Simulation summary

Within DFT (PBEsol), the neutral V<sub>Si</sub> defect (site 2 of 7) in SnSi<sub>7</sub> in No. 6 (-1% biaxial strain in the (001) plane ({10-10} of the parent hexagonal lattice), 32-atom supercell, Sn-rich conditions) is found to have a formation energy of 1.36 eV.
TiInO<sub>3</sub> in No. 161 was studied in RPBE (remark: doubtful: it includes the strain energy of another functional's geometry), where its formation energy per atom equals -1.96 eV per atom.
the FeSi-type RuGe (001) surface (4.8 Å thin film) was studied in DFT (PBEsol), where its work function Φ equals 4.80 eV.
Hf substituting for W in WTiSi2 in P-6m2 (1 in 9) was studied in optB88-vdW, where its electronic density of states near the Fermi level (within about 0.4 eV) equals 0.551 states/eV per atom.
Within DFT (PBE), the Ni<sub>2</sub>SiGe (010) surface in No. 26 (11.5 Å thin film) is found to have an average nearest-neighbour interatomic distance of 2.307 Å, a z<sub>max</sub> − z<sub>min</sub> of the slab's atomic positions of 10.02 Å and a shortest nearest-neighbor distance of 2.234 Å.
A thin (110)-oriented layer of RuFe (~8 Å thick) was studied in PBE+rVV10L, where its electronic density of states near the Fermi level (within about 0.2 eV) equals 1.525 states/eV per atom, its degree of spin polarisation around E<sub>F</sub> equals -5.40 % and its max. atomic spin moment m<sub>s</sub> equals 2.854 μ_B.
Within SevenNet-0 (machine-learned potential), the rhenium ruthenium platinum silicide Re2RuPtSi2 in Pmn21 (remark: without LO-TO splitting) is found to have a maximum zone-center phonon frequency (no LO-TO splitting) of 379 cm-1.
The (100) surface of TaW2 in Fmmm (8.0 Å film) was studied in DFT (PBE) (remark: doubtful: it includes the strain energy of another functional's geometry), where its γ<sub>surf</sub> equals 3.72 J m-2.
Within DFT (PBEsol), the (010) surface of In2GaAs2Sb in Cm (6.4 Å film) is found to have an ionization energy of 4.79 eV.
Within DFT (PBE), the Ti<sub>3</sub>O<sub>2</sub> (10-11) surface in No. 167 (8.4 Å thin film) is found to have a work function Φ of 2.76 eV.
the LaIrP (110) surface in No. 109 (4.4 Å thin film) was studied in DFT (r2SCAN), where its work function Φ equals 2.82 eV.
Mn<sub>3</sub>CuC in No. 166 was studied in DFT (PBE), where its electronic density of states near the Fermi level (within about 0.4 eV) equals 0.885 states/eV per atom, its degree of spin polarisation around E<sub>F</sub> equals -7.44 % and its max. atomic spin moment m<sub>s</sub> equals 2.146 μ_B.
CsCaBr<sub>3</sub> (cesium calcium bromide) in No. 194 was studied in PBE+D3, where its calculated largest spacing between adjacent energy levels near the Fermi level equals 4.237 eV and its calculated gap between the highest occupied and lowest unoccupied levels equals 4.237 eV.
Y<sub>3</sub>BiO<sub>4</sub>Se<sub>2</sub> in No. 38 was studied in MACE-MPA-0 (machine-learned potential), where its cell volume per atom equals 18.3 Å³ per atom.
The (110) surface of CoNiAl2 in P4/mmm (8.2 Å film) was studied in EAM (force field), where its γ<sub>surf</sub> equals 2.43 J m-2.
A sheet of CrBr3 in R-3 (2 layers) was studied in SCAN, where its max. atomic spin moment m<sub>s</sub> equals 2.973 μ_B.
A (001)-oriented surface of lautite (CuAsS) (10.9 Å thin film) was studied in DFT (PBEsol), where its electronic density of states near the Fermi level (within about 0.2 eV) equals 0.427 states/eV per atom.
Cd3S2Se in Imm2 was studied in Stillinger-Weber (force field), where its cell volume per atom equals 25.8 Å³ per atom.
Within PET-OMat-S (machine-learned potential), the CoNi<sub>2</sub>Cu<sub>2</sub> (110) surface in No. 139 (5.2 Å thin film) is found to have a γ<sub>surf</sub> of 2.12 J m-2.
Within DFT (PBEsol), NiPtGeSi in No. 6 is found to have an electronic density of states near the Fermi level (within about 0.4 eV) of 0.330 states/eV per atom.
Within PBE+D3(BJ), a two-dimensional (2D) nanosheet of WMo<sub>3</sub>SeTe<sub>7</sub> in No. 6 (2-layer-thick film) is found to have an average nearest-neighbour interatomic distance of 2.703 Å, a thickness t measured between outermost atomic centres of 23.85 Å and an average layer-to-layer distance of 13.26 Å.
S substituting for As (site 3 of 3) in Al2AsSb in P1 (1 in 6) was studied in PET-OMat-S (machine-learned potential), where its substitutional energy equals 0.05 eV.
the Al<sub>2</sub>CS (11-20) surface in No. 160 (6.9 Å thin film) was studied in DFT (PBEsol), where its average nearest-neighbour interatomic distance equals 1.998 Å, its z<sub>max</sub> − z<sub>min</sub> of the slab's atomic positions equals 5.597 Å and its shortest nearest-neighbor distance equals 1.846 Å.
the PdSbSe (001) surface in No. 198 (9.5 Å thin film) was studied in DFT (PBE) (remark: doubtful: it includes the strain energy of another functional's geometry), where its γ<sub>surf</sub> equals 0.46 J m-2.
Hf3Zr2N5 in Immm was studied in DFT (PBEsol), where its Debye temperature (elastic) equals 559.8 K.
the Ag<sub>2</sub>SnTe<sub>3</sub> (100) surface in No. 44 (4.6 Å thin film) was studied in DFT (PBEsol), where its calculated minimum direct band gap equals 0.634 eV.
Within optB86b-vdW, a thin (110)-oriented layer of TaC (tantalum carbide) (approx. thickness 8 Å, Nb instead of the outermost Ta) is found to have a work function Φ of 4.02 eV.
Within DFT (PBE), the neutral V<sub>Si</sub> defect (site 2 of 2) in HfZrSi<sub>2</sub>O<sub>8</sub> in No. 119 (36-atom host supercell) is found to have a total spin moment per cell of 4 μ_B and a max. atomic spin moment m<sub>s</sub> of 0.760 μ_B.
The (100) surface of rutile VO2 in P42/mnm (9.2 Å film) was studied in DFT (PBE), where its average nearest-neighbour interatomic distance equals 1.838 Å, its z<sub>max</sub> − z<sub>min</sub> of the slab's atomic positions equals 8.831 Å and its shortest nearest-neighbor distance equals 1.750 Å.
Within DFT (r2SCAN), the Sn<sub>Al</sub> defect (next to 8 Al, 3 Hf and 1 Nb) in HfNbAl<sub>6</sub> in No. 12 (1 of 18 replaced) is found to have an electronic density of states near the Fermi level (within about 0.4 eV) of 0.218 states/eV per atom.
Within DFT (PBE), the γ-TiCu (110) surface (8.8 Å thin film) is found to have an electronic density of states near the Fermi level (within about 0.2 eV) of 0.837 states/eV per atom.
the rutile titanium dioxide (100) surface in No. 136 (11.5 Å thin film) was studied in DFT (PBE) (remark: doubtful: it includes the strain energy of another functional's geometry), where its γ<sub>surf</sub> equals 0.73 J m-2. Measurements on TiO2 (rutile, P42/mnm) find a mean surface energy of 2.2 J/m² (surface enthalpy).